Simulation summary

We ran r2SCAN on BaBiBO4 (space group P21/m) (at 600 K) and found that its κ_lat is 1.3 W m⁻¹ K⁻¹, its monoisotopic lattice thermal conductivity is 1.3 W m⁻¹ K⁻¹, its lattice thermal conductivity at a grain size of 100 nm is 1.2 W m⁻¹ K⁻¹, its lattice contribution to the thermal diffusivity is 0.53 mm²/s, its volumetric heat capacity at constant volume is 2.50 MJ/(m³ K) and its heat-capacity-weighted anharmonic linewidth (% of frequency) is 5.9.

When holes in K₂C₂O₄·H₂O (space group C2/c) is calculated with r2SCAN + SOC (remark: The holes are so heavy that they may hop rather than move in bands, which the calculation assumes), the thermoelectric power (TEP) at 900 K with doping of 1e+18 per cubic centimetre is 865 μV/K, the thermoelectric power (TEP) at 900 K with doping of 1e+19 per cubic centimetre is 666 μV/K, the thermoelectric power (TEP) at 900 K with doping of 1e+20 per cubic centimetre is 468 μV/K and the thermoelectric power (TEP) at 900 K with doping of 1e+21 per cubic centimetre is 270 μV/K.

When CaGa₂S₄ (space group Fddd) is calculated with r2SCAN, the highest polar LO phonon frequency is 408 cm-1.

We ran r2SCAN + SOC on negative charge carriers (e⁻) in LaAs₂ (space group P2₁/c) (remark: The undoped crystal's own electrons and holes change the coefficient by 10 μV/K or more up to 10¹⁸ per cm³ at 300 K, up to 10¹⁹ at 600 K and up to 10²⁰ at 900 K, and the second set's often at heavier doping and lower temperature too. Those values hang on the gap, and on giving electrons and holes the same relaxation time. r2SCAN usually makes a gap too narrow. HSE06 gives these bands a gap of 0.37 eV) and found that its thermoelectric power (TEP) at 900 K with doping of 1e+18 per cubic centimetre is -42 μV/K, its thermoelectric power (TEP) at 900 K with doping of 1e+19 per cubic centimetre is -97 μV/K, its thermoelectric power (TEP) at 900 K with doping of 1e+20 per cubic centimetre is -211 μV/K and its thermoelectric power (TEP) at 900 K with doping of 1e+21 per cubic centimetre is -91 μV/K.